P63/mmc Ti3SiC2(0001) on Im-3m W(110) / r2SCAN+rVV10 / interfacial work of separation: 4.97 J m⁻² / shortest interfacial contact distance: 2.62 Å / contact potential across the interface: -0.224 eV
Cu2ZnSiS4(010)/KCl(100) stack, lattice match 2 / r2SCAN+rVV10 / interfacial work of separation: 0.254 J m⁻² / shortest interfacial contact distance: 2.41 Å / potential step due to the interface dipole: 0.943 eV
PtF4(100)/AgCoO2(0001) stack / r2SCAN+rVV10 / interfacial work of separation: 1.91 J m⁻² / shortest interfacial contact distance: 2.21 Å / potential step due to the interface dipole: 6.50 eV
ZrSiSe(001)/Bi4Ge3O12(100) stack, lattice match 2 / r2SCAN+rVV10 (remark: this method failed a lab check: work of separation) / interfacial work of separation: 0.438 J m⁻²